Calculated properties

At the r²SCAN level, Sn4PdSr (Cmcm) shows an electronic density of states N(EF) with SO coupling of 0.45 per eV per atom. At the r2SCAN+U level, SnCoLi2O4 (C2) shows an average Bader volume per Li atom of 3.0 Å3, an average Bader volume per Co atom of 9.1 Å3, an average Bader volume per Sn atom of 9.6 Å3 and an average Bader volume per O atom of 13.3 Å3. According to r2SCAN+rVV10, Sb3TeI7 (P3m1) has a Sb 5s PDOS per atom integrated over occupied states of 2.0, a mean energy of the filled antimony 5s states measured from the valence band edge of -8.26 eV, a Sb 5p PDOS per atom integrated over occupied states of 2.5, a Te 5s PDOS per atom integrated over occupied states of 1.9, a mean energy of the filled tellurium 5s states measured from the valence band edge of -10.46 eV and a Te 5p PDOS per atom integrated over occupied states of 4.2. At the r2SCAN+rVV10 level, C16H11Cl4CsO6 (P-1) shows a distance between the nearest hydrogen and carbon atoms of 1.08 Å, a distance between the nearest hydrogen and oxygen atoms of 1.21 Å, a distance between the nearest carbon and oxygen atoms of 1.23 Å, a smallest carbon–carbon separation d_min of 1.38 Å, a distance between the nearest carbon and chlorine atoms of 1.73 Å and a distance between the nearest cesium and oxygen atoms of 3.03 Å. According to r2SCAN+rVV10, HgNa2OBr2 (Cmcm) has an absolute value of eQV_zz/h at the oxygen nucleus of 7.74 MHz, a maximum oxygen nuclear quadrupole resonance (NQR) frequency of 2.27 MHz, an electric field gradient Vzz at Br of -4.02 ×10²¹ V/m², an asymmetry parameter of the electric field gradient at Br of 0.20, an absolute value of eQV_zz/h at the bromine nucleus of 30.0 MHz and a maximum bromine nuclear quadrupole resonance (NQR) frequency of 15.1 MHz. According to r2SCAN+rVV10, Al2Sr2BaAs4 (C2/m) has an electric field gradient Vzz at Ba of 11.4 ×10²¹ V/m², an asymmetry parameter of the electric field gradient at Ba of 0.82, an absolute value of eQV_zz/h at the barium nucleus of 65.1 MHz, a maximum barium nuclear quadrupole resonance (NQR) frequency of 36.0 MHz, an electric field gradient Vzz at Sr of 4.87 ×10²¹ V/m² and an asymmetry parameter of the electric field gradient at Sr of 0.37. According to r²SCAN, Pr2O2BrCl (P4mm) has a CBM effective mass of 0.52 m_e. According to r²SCAN, Ti2Ca3O7 (I4/mmm) has an average Bader volume per Ca atom of 12.1 Å3, an average Bader volume per Ti atom of 6.4 Å3 and an average Bader volume per O atom of 13.5 Å3.